According to DFT-r2SCAN, 119Sn Mössbauer spectroscopy of La2Rh4InSn3 (space group P-4m2) has a mean isomer shift δ with respect to CaSnO3 or SnO2 of 1.66 mm/s. According to DFT-r2SCAN, Zn2In (space group Fd-3m) has an electronic DOS at the Fermi energy of 0.34 per eV per atom. At the DFT-r2SCAN level, BaNdInO4 (space group P21/c) shows a C11 of 194 GPa, a C12 of 76.4 GPa, a C13 of 84.1 GPa, a C22 of 206 GPa, a C23 of 58.8 GPa and a C33 of 170 GPa. According to r2SCAN+rVV10, SnGeTe3 (space group P-31m) has a formation enthalpy of -0.16 eV per atom.